* bixbyite Y$_{2}$O$_{3}$, point defect Sb$_{Y}$, charge -2, on the Y site with 6 O at 2.25 to 2.33 Å: r2SCAN (remark: such values missed their lab check, which had only other elements) Y 3d binding energy shift relative to defect-free bulk in the initial-state approximation (single atom 4.1 Å from the defect centre) -0.69 eV, Y 3d binding energy shift relative to defect-free bulk in the initial-state approximation (single atom 4.2 Å from the defect centre) -0.62 eV, Y 3d binding energy shift relative to defect-free bulk in the initial-state approximation (single atom 4.6 Å from the defect centre) -0.63 eV